At the r2SCAN level, a Ba dopant on a K site (BaK) in orthorhombic KHgC2N2I (Cmcm, orthorhombic) (1/6 substitution) shows a mean distance from the doped site to its 4 nearest neighbours of 2.836 Å and a change in volume per atom of 0.087 %.